Calculated properties

At the DFT (r2SCAN) level, an unsupported 0.62-nm-thick nanosheet with (110) faces, made of CoSi (P2$_1$3) (12 atomic layers, Si-terminated on both faces and cut 0.58 Å above the next Co/Si layer, ordered H adlayer of 3.7 atoms/nm² on the top face, 300 K, current along [001]) (remark: not checked against measurements; magnetic here, unlike the bulk, perhaps spuriously; functionals differ widely on its moments) shows a ballistic conductance per unit width G/W of 1.38 G₀/nm, a ballistic Landauer conductance per cross-sectional area G/A of 0.173 ×10¹⁵ S/m², a ballistic conductance per area normalized to the bulk value of 2.63, a relative conductivity σ/σ$_{bulk}$ (constant-τ approximation, same τ for both) of 4.75, a majority-spin fraction of the ballistic conductance of 100 % and a ballistic conductance relative to the clean film along the same crystal direction of 0.784.
At the PBEsol on rescaled r2SCAN geometries level, a free-standing 5.38 nm thick (001) film of Al3Zr (I4/mmm) (D023 structure, 37 atomic layers, both faces Al-terminated and cut 2.14 Å above the next Al/Zr layer, 300 K, current along [110]) (remark: not checked against measurements) shows a ballistic electrical conductance per unit width with a rigid -0.2 eV shift of the Fermi level of 28.1 G₀/nm, a ballistic electrical conductance per unit width with a rigid -0.1 eV shift of the Fermi level of 29.4 G₀/nm, a ballistic electrical conductance per unit width with a rigid +0.1 eV shift of the Fermi level of 31.4 G₀/nm and a ballistic electrical conductance per unit width with a rigid +0.2 eV shift of the Fermi level of 32.4 G₀/nm.
At the RPBE on rescaled r2SCAN geometries level, an unsupported 1.86-nm-thick nanosheet with (0001) faces, made of Ti (P6$_3$/mmc) (8-layer slab at 300 K, current in the [11$\bar{2}$0] direction) (remark: not checked against measurements; functionals differ widely on its moments) shows a ballistic conductance per unit width G/W of 14.4 G₀/nm, a ballistic Landauer conductance per cross-sectional area G/A of 0.596 ×10¹⁵ S/m², a ballistic conductance per area normalized to the bulk value of 0.961, a relative conductivity σ/σ$_{bulk}$ (constant-τ approximation, same τ for both) of 0.821 and a majority-spin fraction of the ballistic conductance of 52 %.
At the DFT (r2SCAN) level, an unsupported 0.33-nm-thick nanosheet with (101) faces, made of Pt$_2$Si (I4/mmm) (3-atomic-layer slab, both surfaces Pt-terminated, unrelaxed spacing of 0.82 Å to the subsurface Si layer, T = 300 K, transport along [010]) (remark: not checked against measurements) shows a ballistic conductance per unit width G/W of 3.71 G₀/nm, a ballistic Landauer conductance per cross-sectional area G/A of 0.874 ×10¹⁵ S/m², a ballistic conductance per area normalized to the bulk value of 1.76 and a relative conductivity σ/σ$_{bulk}$ (constant-τ approximation, same τ for both) of 1.33.
At the DFT (r2SCAN) level, an unsupported 0.42-nm-thick nanosheet with (111) faces, made of OsSi (Pm$\bar{3}$m) (5 atomic layers thick, Si-terminated top and bottom, current in the [1$\bar{2}$1] direction at 300 K) (remark: not checked against measurements) shows a ballistic conductance per unit width G/W of 4.92 G₀/nm, a ballistic Landauer conductance per cross-sectional area G/A of 0.899 ×10¹⁵ S/m², a ballistic conductance per area normalized to the bulk value of 1.94 and a relative conductivity σ/σ$_{bulk}$ (constant-τ approximation, same τ for both) of 1.05.
At the PBEsol + non-self-consistent spin-orbit coupling on rescaled r2SCAN geometries level, a free-standing 1.35 nm thick (100) film of HfN (Fm-3m) (6 atomic layers, 300 K, current along [001]) (remark: not checked against measurements) shows a ballistic conductance per unit width G/W of 14.3 G₀/nm, a ballistic Landauer conductance per cross-sectional area G/A of 0.824 ×10¹⁵ S/m², a ballistic conductance per area normalized to the bulk value of 0.786 and a relative conductivity σ/σ$_{bulk}$ (constant-τ approximation, same τ for both) of 0.729.
At the PBEsol + non-self-consistent spin-orbit coupling on rescaled r2SCAN geometries level, a free-standing 1.18 nm thick (100) film of Mo3Al (Pm-3n) (9 atomic layers, both faces Al/Mo-terminated, 300 K, current along the less conductive in-plane <100> axis) (remark: not checked against measurements) shows a ballistic conductance per unit width G/W of 8.45 G₀/nm, a ballistic Landauer conductance per cross-sectional area G/A of 0.560 ×10¹⁵ S/m², a ballistic conductance per area normalized to the bulk value of 1.01 and a relative conductivity σ/σ$_{bulk}$ (constant-τ approximation, same τ for both) of 0.667.
At the DFT (r2SCAN) level, an unsupported 2.98-nm-thick nanosheet with (100) faces, made of ZrN (Fm$\bar{3}$m) (13-layer slab at 300 K, current in the [001] direction) (remark: not checked against measurements) shows a ballistic electrical conductance per unit width with a rigid -0.2 eV shift of the Fermi level of 34.8 G₀/nm, a ballistic electrical conductance per unit width with a rigid -0.1 eV shift of the Fermi level of 35.8 G₀/nm, a ballistic electrical conductance per unit width with a rigid +0.1 eV shift of the Fermi level of 36.8 G₀/nm and a ballistic electrical conductance per unit width with a rigid +0.2 eV shift of the Fermi level of 38.2 G₀/nm.
According to RPBE on rescaled r2SCAN geometries, a free-standing 1.24 nm thick (010) film of TiSi2 (Fddd) (with a the shortest axis and c the longest, 18 atomic layers, both faces Si-terminated and cut 0.72 Å above the next Ti layer, with 4.9 H atoms/nm² adsorbed in an ordered layer on the top face, 300 K, current along [10-1]) (remark: not checked against measurements) has a ballistic conductance per unit width G/W of 6.20 G₀/nm, a ballistic Landauer conductance per cross-sectional area G/A of 0.385 ×10¹⁵ S/m², a ballistic conductance per area normalized to the bulk value of 0.669, a relative conductivity σ/σ$_{bulk}$ (constant-τ approximation, same τ for both) of 0.411 and a ballistic conductance relative to the clean film along the same crystal direction of 0.843.
At the PBEsol on rescaled r2SCAN geometries level, a free-standing 2.23 nm thick (0001) film of Re (P63/mmc) (10 atomic layers, 300 K, current along [1-100]) (remark: not checked against measurements) shows a ballistic conductance per unit width G/W of 31.5 G₀/nm, a ballistic Landauer conductance per cross-sectional area G/A of 1.10 ×10¹⁵ S/m², a ballistic conductance per area normalized to the bulk value of 0.949 and a relative conductivity σ/σ$_{bulk}$ (constant-τ approximation, same τ for both) of 0.942.
At the RPBE on rescaled r2SCAN geometries level, an unsupported 1.7-nm-thick nanosheet with (100) faces, made of AuAl$_2$ (Fm$\bar{3}$m) (11 atomic layers thick, Al-terminated top and bottom, current in the [001] direction at 300 K) (remark: not checked against measurements) shows a ballistic conductance per unit width G/W of 17.8 G₀/nm, a ballistic Landauer conductance per cross-sectional area G/A of 0.800 ×10¹⁵ S/m², a ballistic conductance per area normalized to the bulk value of 1.10 and a relative conductivity σ/σ$_{bulk}$ (constant-τ approximation, same τ for both) of 0.836.
According to PBEsol on rescaled r2SCAN geometries, an unsupported 0.29-nm-thick nanosheet with (110) faces, made of Ta$_2$Si (I4/mcm) (3-atomic-layer slab, both surfaces Ta-terminated, unrelaxed spacing of 0.75 Å to the subsurface Si layer, T = 300 K, transport along [001]) (remark: not checked against measurements; the relaxation wasn't fully converged; functionals differ widely on its moments) has a ballistic conductance per unit width G/W of 4.48 G₀/nm, a ballistic Landauer conductance per cross-sectional area G/A of 1.20 ×10¹⁵ S/m², a ballistic conductance per area normalized to the bulk value of 2.39 and a relative conductivity σ/σ$_{bulk}$ (constant-τ approximation, same τ for both) of 2.14.
According to RPBE on rescaled r2SCAN geometries, an unsupported 0.82-nm-thick nanosheet with (11$\bar{2}$0) faces, made of Cu$_2$Al$_3$ (P$\bar{3}$m1) (4-layer slab at 300 K, current in the [1$\bar{1}$00] direction) (remark: not checked against measurements) has a ballistic electrical conductance per unit width with a rigid -0.2 eV shift of the Fermi level of 6.23 G₀/nm, a ballistic electrical conductance per unit width with a rigid -0.1 eV shift of the Fermi level of 6.10 G₀/nm, a ballistic electrical conductance per unit width with a rigid +0.1 eV shift of the Fermi level of 6.96 G₀/nm and a ballistic electrical conductance per unit width with a rigid +0.2 eV shift of the Fermi level of 7.13 G₀/nm.
According to RPBE on rescaled r2SCAN geometries, an unsupported 1.09-nm-thick nanosheet with (112) faces, made of NbP (I4$_1$md) (10-atomic-layer slab with inequivalent surfaces, ordered F overlayer adsorbed on the Nb-terminated top at a coverage of 3.4 atoms nm⁻², current in the [11$\bar{1}$] direction at 300 K) (remark: not checked against measurements; functionals differ widely on its moments) has a ballistic conductance per unit width G/W of 2.41 G₀/nm, a ballistic Landauer conductance per cross-sectional area G/A of 0.169 ×10¹⁵ S/m², a ballistic conductance per area normalized to the bulk value of 4.60, a relative conductivity σ/σ$_{bulk}$ (constant-τ approximation, same τ for both) of 2.55, a majority-spin fraction of the ballistic conductance of 55 % and a ballistic conductance relative to the clean film along the same crystal direction of 1.05.
According to PBEsol on rescaled r2SCAN geometries, an unsupported 1.85-nm-thick nanosheet with (111) faces, made of TiAl (P4/mmm) (orientations relative to the four-atom cell axes, thickness of 8 atomic planes, conduction along [1$\bar{1}$0] at 300 K) (remark: not checked against measurements; a lower magnetic state may have been missed; functionals differ widely on its moments) has a ballistic electrical conductance per unit width with a rigid -0.2 eV shift of the Fermi level of 14.8 G₀/nm, a ballistic electrical conductance per unit width with a rigid -0.1 eV shift of the Fermi level of 14.8 G₀/nm, a ballistic electrical conductance per unit width with a rigid +0.1 eV shift of the Fermi level of 13.6 G₀/nm and a ballistic electrical conductance per unit width with a rigid +0.2 eV shift of the Fermi level of 12.4 G₀/nm.
At the PBEsol on rescaled r2SCAN geometries level, an unsupported 3.05-nm-thick nanosheet with (10$\bar{1}$0) faces, made of TaN (P$\bar{6}$m2) (asymmetric slab of 24 atomic layers, Ta-terminated top surface, T = 300 K, transport along [0001]) (remark: not checked against measurements) shows a ballistic conductance per unit width G/W of 7.42 G₀/nm, a ballistic Landauer conductance per cross-sectional area G/A of 0.189 ×10¹⁵ S/m², a ballistic conductance per area normalized to the bulk value of 5.92 and a relative conductivity σ/σ$_{bulk}$ (constant-τ approximation, same τ for both) of 5.70.
At the RPBE on rescaled r2SCAN geometries level, an unsupported 1.11-nm-thick nanosheet with (001) faces, made of Al$_3$Hf (I4/mmm) (Al3Ti-type (D022), 5 atomic planes, Al-terminated top and bottom, 300 K, transport direction [010]) (remark: not checked against measurements) shows a ballistic conductance per unit width G/W of 6.70 G₀/nm, a ballistic Landauer conductance per cross-sectional area G/A of 0.463 ×10¹⁵ S/m², a ballistic conductance per area normalized to the bulk value of 0.908 and a relative conductivity σ/σ$_{bulk}$ (constant-τ approximation, same τ for both) of 0.700.
At the PBEsol on rescaled r2SCAN geometries level, an unsupported 0.64-nm-thick nanosheet with (111) faces, made of Nb$_3$Al (Pm$\bar{3}$n) (9 atomic layers thick, Al-terminated top and bottom, current in the [10$\bar{1}$] direction at 300 K) (remark: not checked against measurements) shows a ballistic electrical conductance per unit width with a rigid -0.2 eV shift of the Fermi level of 3.53 G₀/nm, a ballistic electrical conductance per unit width with a rigid -0.1 eV shift of the Fermi level of 3.45 G₀/nm, a ballistic electrical conductance per unit width with a rigid +0.1 eV shift of the Fermi level of 2.59 G₀/nm and a ballistic electrical conductance per unit width with a rigid +0.2 eV shift of the Fermi level of 2.28 G₀/nm.
According to PBEsol on rescaled r2SCAN geometries, an unsupported 1.13-nm-thick nanosheet with (112) faces, made of NbAs (I4$_1$md) (10-atomic-layer slab with inequivalent surfaces, ordered F overlayer adsorbed on the Nb-terminated top at a coverage of 3.2 atoms nm⁻², current in the [11$\bar{1}$] direction at 300 K) (remark: not checked against measurements; functionals differ widely on its moments) has a ballistic conductance per unit width G/W of 3.02 G₀/nm, a ballistic Landauer conductance per cross-sectional area G/A of 0.208 ×10¹⁵ S/m², a ballistic conductance per area normalized to the bulk value of 6.40, a relative conductivity σ/σ$_{bulk}$ (constant-τ approximation, same τ for both) of 3.68 and a ballistic conductance relative to the clean film along the same crystal direction of 1.07.
At the RPBE on rescaled r2SCAN geometries level, a free-standing 1.75 nm thick (001) film of Ni2Si (Pnma) (30 atomic layers, both faces Ni-terminated and cut 0.64 Å above the next Si layer, 300 K, current along [100]) (remark: not checked against measurements) shows a ballistic electrical conductance per unit width with a rigid -0.2 eV shift of the Fermi level of 9.02 G₀/nm, a ballistic electrical conductance per unit width with a rigid -0.1 eV shift of the Fermi level of 10.2 G₀/nm, a ballistic electrical conductance per unit width with a rigid +0.1 eV shift of the Fermi level of 10.9 G₀/nm and a ballistic electrical conductance per unit width with a rigid +0.2 eV shift of the Fermi level of 12.0 G₀/nm.
According to PBEsol on rescaled r2SCAN geometries, an unsupported 1.07-nm-thick nanosheet with (100) faces, made of Cu (Fm$\bar{3}$m) (slab of 6 atomic layers, ordered Cl adlayer (7.8 atoms/nm²) on the top surface, 300 K, transport along [011]) (remark: not checked against measurements) has a ballistic electrical conductance per unit width with a rigid -0.2 eV shift of the Fermi level of 11.9 G₀/nm, a ballistic electrical conductance per unit width with a rigid -0.1 eV shift of the Fermi level of 10.9 G₀/nm, a ballistic electrical conductance per unit width with a rigid +0.1 eV shift of the Fermi level of 10.3 G₀/nm and a ballistic electrical conductance per unit width with a rigid +0.2 eV shift of the Fermi level of 12.6 G₀/nm.
According to PBEsol on rescaled r2SCAN geometries, an unsupported 1.28-nm-thick nanosheet with (100) faces, made of NiSi (Pnma) (conduction along [010] at 300 K, slab of 20 atomic layers cleaved to leave Si 0.87 Å above the underlying Ni plane on each face, ordered array of 5.4 N adatoms per nm² on the upper face) (remark: not checked against measurements; partly reconstructed from the ideal cut; functionals differ widely on its moments) has a ballistic conductance per unit width G/W of 8.79 G₀/nm, a ballistic Landauer conductance per cross-sectional area G/A of 0.534 ×10¹⁵ S/m², a ballistic conductance per area normalized to the bulk value of 0.925, a relative conductivity σ/σ$_{bulk}$ (constant-τ approximation, same τ for both) of 0.487 and a ballistic conductance relative to the clean film along the same crystal direction of 1.01.
According to DFT (PBEsol), an unsupported 0.52-nm-thick nanosheet with (100) faces, made of Ni (Fm$\bar{3}$m) (3-layer slab at 300 K, current in the [011] direction) (remark: not checked against measurements) has a ballistic conductance per unit width G/W of 12.1 G₀/nm, a ballistic Landauer conductance per cross-sectional area G/A of 1.80 ×10¹⁵ S/m², a ballistic conductance per area normalized to the bulk value of 0.946, a relative conductivity σ/σ$_{bulk}$ (constant-τ approximation, same τ for both) of 0.964 and a majority-spin fraction of the ballistic conductance of 32 %.
At the PBEsol on rescaled r2SCAN geometries level, an unsupported 1.17-nm-thick nanosheet with (001) faces, made of TaAs (I4$_1$md) (thickness: 8 atomic layers, termination: asymmetric (Ta on top), top-side adsorbate: ordered F at 8.4 atoms/nm², temperature: 300 K, transport axis: in-plane <100> with the lower conductance) (remark: not checked against measurements) shows a ballistic electrical conductance per unit width with a rigid -0.2 eV shift of the Fermi level of 4.94 G₀/nm, a ballistic electrical conductance per unit width with a rigid -0.1 eV shift of the Fermi level of 3.95 G₀/nm, a ballistic electrical conductance per unit width with a rigid +0.1 eV shift of the Fermi level of 4.07 G₀/nm and a ballistic electrical conductance per unit width with a rigid +0.2 eV shift of the Fermi level of 5.44 G₀/nm.
At the DFT (r2SCAN) level, a free-standing 1.28 nm thick (0001) film of WC (P-6m2) (9 atomic layers, both faces W-terminated, with 6.8 F atoms/nm² adsorbed in an ordered layer on the top face, 300 K, current along [11-20]) (remark: not checked against measurements) shows a ballistic electrical conductance per unit width with a rigid -0.2 eV shift of the Fermi level of 5.39 G₀/nm, a ballistic electrical conductance per unit width with a rigid -0.1 eV shift of the Fermi level of 5.27 G₀/nm, a ballistic electrical conductance per unit width with a rigid +0.1 eV shift of the Fermi level of 5.56 G₀/nm and a ballistic electrical conductance per unit width with a rigid +0.2 eV shift of the Fermi level of 5.38 G₀/nm.
According to r2SCAN on rescaled PBEsol geometries, a free-standing 2.38 nm thick (0001) film of Co (P63/mmc) (12 atomic layers, 300 K, current along [11-20]) (remark: not checked against measurements) has a ballistic conductance per unit width G/W of 31.6 G₀/nm, a ballistic Landauer conductance per cross-sectional area G/A of 1.02 ×10¹⁵ S/m², a ballistic conductance per area normalized to the bulk value of 0.962, a relative conductivity σ/σ$_{bulk}$ (constant-τ approximation, same τ for both) of 1.02 and a majority-spin fraction of the ballistic conductance of 55 %.
At the PBEsol on rescaled r2SCAN geometries level, an unsupported 1.12-nm-thick nanosheet with (111) faces, made of RuAl (Pm$\bar{3}$m) (13 atomic planes, Al termination on each side, ordered O adsorption on the top surface at 6.5 atoms nm⁻², [1$\bar{2}$1] transport at 300 K) (remark: not checked against measurements) shows a ballistic conductance per unit width G/W of 7.98 G₀/nm, a ballistic Landauer conductance per cross-sectional area G/A of 0.554 ×10¹⁵ S/m², a ballistic conductance per area normalized to the bulk value of 0.403, a relative conductivity σ/σ$_{bulk}$ (constant-τ approximation, same τ for both) of 0.147 and a ballistic conductance relative to the clean film along the same crystal direction of 0.782.